We ran LAK on r²SCAN geometries on a Ga atom (bonded to 6 O; 3.57 Å from the defect) at interstitial H (charge -1; as a hydroxyl; nearest metals Ga at 2.5 Å, Ga at 2.5 Å, Ga at 2.6 Å, Ga at 2.7 Å and Ga at 2.7 Å) in amorphous Ga2O3 (remark: such values missed their lab check; a learned potential made the glass; metals trap two of the electrons, and in HSE06 such forms are almost never as stable as charge +1; includes a lasting rearrangement of the glass) and found that its quadrupole interaction constant C_Q of the ⁷¹Ga nucleus is -7.4 MHz.